{"compound": "ZrNbGe2Si2", "space_group": "C2, #5", "method": "optB88-vdW", "enthalpy of formation [eV per atom]": -0.4}
{"compound": "HfFe2AlSb", "space_group": "P4mm, #99", "method": "PBE", "theoretical density [g cm⁻³]": 8.565, "mean distance to the closest neighbouring atom [Å]": 2.538, "unit-cell edge length a [Å]": 3.814, "lattice constant c [Å]": 11.70, "average Al-site bond length (9 nearest neighbors) [Å]": 2.644}
{"compound": "Cs", "space_group": "Im-3m, #229", "system": "-3% isotropic strain within the (111) plane", "method": "PBEsol", "electronic DOS in a window of about ±0.2 eV centered on the Fermi energy [states/eV per atom]": 1.262, "mean Fermi velocity ⟨vF⟩ [10⁵ m/s]": 5.291, "average in-plane stress (tensile positive) [GPa]": -0.111}
{"compound": "MnCoNi6", "space_group": "C2/m", "system": "-1% biaxial strain in the (001) plane", "method": "MACE-MPA-0 (machine-learned potential)", "mean atomic volume [A^3/atom]": 11}
{"compound": "ZrOS", "space_group": "P213, #198", "system": "+2.25% isotropic strain within the (001) plane", "method": "PBEsol", "theoretical density [g cm⁻³]": 4.942, "mean distance to the closest neighbouring atom [Å]": 2.246, "shortest O–neighbor distance in the first coordination shell [Å]": 2.079, "longest center-to-vertex distance in the O coordination polyhedron [Å]": 2.102, "lattice strain Δd/d0 of the (001) planes [%]": -2.276, "observed": "unstrained ZrOS (cubic, P213): density = 4.87 g/cm³"}
{"compound": "Li3Ag3PAs", "space_group": "P3m1, #156", "method": "r2SCAN", "electronic DOS in a window of about ±0.2 eV centered on the Fermi energy [states/eV per atom]": 0.025}
{"compound": "GaSb", "system": "two-dimensional (2D) nanosheet, keeping the AlSb lattice", "method": "LDA+SOC", "remark": "doubtful", "electronic DOS in a window of about ±0.2 eV centered on the Fermi energy [states/eV per atom]": 0.413}
{"compound": "hcp Pd", "space_group": "P63/mmc", "system": "+4.5% shear strain between [1-100] and [0001]", "method": "GFN1-xTB (tight binding)", "elastic strain energy [meV atom⁻¹]": 1.969, "shearing stress (τ) [GPa]": 0.899}
{"compound": "NbMo3As4", "space_group": "Pm, #6", "system": "+0.5% isotropic strain within the (001) plane", "method": "PW91", "calculated band-gap energy [eV]": 0.0}
{"compound": "Hf3NbO8", "space_group": "P4/mmm", "method": "MACE-MPA-0 (machine-learned potential)", "wavenumber of the lowest-lying optical phonon at the Brillouin zone centre (negative if imaginary) [cm^-1]": -185.5}
{"compound": "InAl3P2As2", "space_group": "P3m1, #156", "system": "keeping the GaAl3P2As2 lattice", "method": "GW (G0W0 from PBEsol)", "calculated lowest direct band-gap energy E_dir [eV]": 1.724}
{"compound": "Ti2Nb3CrN6", "space_group": "P3m1, #156", "method": "WC", "total magnetic moment per atom [μB per atom]": 0.2}